First-principles data

a shorted capacitor of polar (Pca21) Hf0.5Zr0.5O2 (111) between Rh(111) electrodes, 6 cation planes thick, ordered alloy, fcc Rh strained to fit the film, abrupt single-domain model, polarization counted from cubic fluorite, with 1/2 O added for each outermost cation at its top interface, polarized away from the top interface by RPBE on r2SCAN+rVV10 geometries (remark: not checked against measurements; includes any change in the interface's reconstruction) => ΔE vs. stoichiometric interface (ref. O2, 0 K, no correction) -1.24 eV per O added
a shorted capacitor of polar (Pca21) ZrO2 (001) between Ti-ended TiN(111) electrodes, 8 cation planes thick, rock-salt TiN strained to fit the film, abrupt single-domain model, polarization counted from cubic fluorite, with 1 O added for each outermost cation at its top interface, polarized toward the top interface by PBEsol on r2SCAN+rVV10 geometries (remark: not checked against measurements; includes any change in the interface's reconstruction) => ΔE vs. stoichiometric interface (ref. O2, 0 K, no correction) -5.13 eV per O added
a shorted capacitor of polar (Pca21) Hf0.5Zr0.5O2 (001) between RuAl(110) electrodes, 8 cation planes thick, ordered alloy, CsCl-type RuAl strained to fit the film, abrupt single-domain model, polarization counted from cubic fluorite, with 1/2 O added for each outermost cation at its top interface, polarized toward the top interface by r2SCAN+rVV10 (remark: not checked against measurements; includes any change in the interface's reconstruction) => ΔE vs. stoichiometric interface (ref. O2, 0 K, no correction) -4.06 eV per O added
shorted FeCAP made of (001)-oriented Pca21 HfO2 and W(110) electrodes, 8 cation planes thick, bcc W strained to fit the film, abrupt single-domain model, polarization counted from cubic fluorite, with 1/2 O added for each outermost cation at its top interface, polarized toward the top interface by LDA on r2SCAN+rVV10 geometries (remark: not checked against measurements; includes any change in the interface's reconstruction) => ΔE vs. stoichiometric interface (ref. O2, 0 K, no correction) -4.51 eV per O added
Pt(111)/Pca2_1-Hf0.5Zr0.5O2(111)/Pt(111) junction in short circuit, 6 cation planes thick, ordered alloy, fcc Pt strained to fit the film, abrupt single-domain model, polarization counted from cubic fluorite, with 1 O added for each outermost cation at its top interface, polarized toward the top interface by PBEsol on r2SCAN+rVV10 geometries (remark: not checked against measurements; an electrode reconstructed; an energy is sensitive to the k-mesh; an electrode reconstructed in the reference capacitor; includes any change in the interface's reconstruction) => ΔE vs. stoichiometric interface (ref. O2, 0 K, no correction) -0.82 eV per O added